Within r2SCAN + SOC + Boltzmann transport, Ta2N (tantalum heminitride) (P-3m1, No. 164) (remark: the same calculation in r2SCAN missed its lab check) is found to have an electron-phonon resistivity at 295 K along [100] of 24.6 μΩ cm, a c-axis phonon-limited resistivity at 295 K of 13.4 μΩ cm and a direction-averaged phonon-limited resistivity at 295 K of 19.2 μΩ cm. Within rev-vdW-DF2, MoF6 on H-precovered Mo(110) (5.3 H/nm²) (supercell area of 1.12 nm²) (remark: this method missed its lab check on clean surfaces) is found to have an energy of adsorption (negative = exothermic) of -2.52 eV and an adsorption energy relative to that on the clean surface (positive = destabilized) of 0.07 eV.